First-principles data

PET-OMat-S (machine-learned potential) run on trigonal TaNb₄ZrN₆ (P3m1) finished: C44 = 157.8 GPa
PET-OMat-S (machine-learned potential) run on tetragonal Zn₆WTi (P4/mmm) finished: C44 = 88.00 GPa
SevenNet-l3i5 (machine-learned potential) run on tetragonal ordered In₀.₂Ga₀.₈As (I4̄m2) finished: C44 = 33.78 GPa, Poisson's ratio νH in the Hill approximation = 0.289, empirically predicted hardness HV = 4.231 GPa, longitudinal sound velocity vl (polycrystalline) = 4.296 km/s, transverse wave speed cT in a polycrystalline solid = 2.340 km/s, Debye temperature (elastic) = 266.0 K
MACE-MPA-0+D3(BJ) (machine-learned potential) run on tetragonal AlYN₂ (P4̄m2) finished: C44 = 21.81 GPa
PET-OMat-S (machine-learned potential) run on TaVC2 (R-3m) finished: C44 = 203.0 GPa, Poisson's ratio νH in the Hill approximation = 0.237, longitudinal sound velocity vl (polycrystalline) = 7.106 km/s, transverse wave speed cT in a polycrystalline solid = 4.172 km/s, Debye temperature (elastic) = 635.1 K
SevenNet-l3i5 (machine-learned potential) run on trigonal HfAl₂PbO₆ (P3̄m1) finished: C44 = 78.58 GPa
MACE-MPA-0 (machine-learned potential) run on rhombohedral In₃Y₃Sc₂O₁₂ (R3) finished: C44 = 62.68 GPa, Poisson's ratio νH in the Hill approximation = 0.316, longitudinal sound velocity vl (polycrystalline) = 6.489 km/s, transverse wave speed cT in a polycrystalline solid = 3.369 km/s, Debye temperature (elastic) = 471.1 K
GFN1-xTB (tight binding) run on tetragonal Al₂Ga₃InP₆ (P4̄m2) finished: C44 = 46.07 GPa, Poisson's ratio νH in the Hill approximation = 0.289, empirically predicted hardness HV = 5.311 GPa, longitudinal sound velocity vl (polycrystalline) = 5.854 km/s, transverse wave speed cT in a polycrystalline solid = 3.190 km/s, Debye temperature (elastic) = 374.8 K
MACE-MPA-0 (machine-learned potential) run on rhombohedral MoReLi₂O₆ (R3̄) finished: C44 = 82.76 GPa
SevenNet-l3i5 (machine-learned potential) run on tetragonal AlCd₄Sr₅ (P4/mmm) finished: C44 = 16.43 GPa
DFT-PBE run on fluorite-type Al₂Pt finished: C44 = 43.94 GPa, Poisson's ratio νH in the Hill approximation = 0.364, longitudinal sound velocity vl (polycrystalline) = 4.792 km/s, transverse wave speed cT in a polycrystalline solid = 2.213 km/s, Debye temperature (elastic) = 285.5 K
MACE-MPA-0 (machine-learned potential) run on Co3Ni3PdZn (P4mm) finished: C44 = 117.1 GPa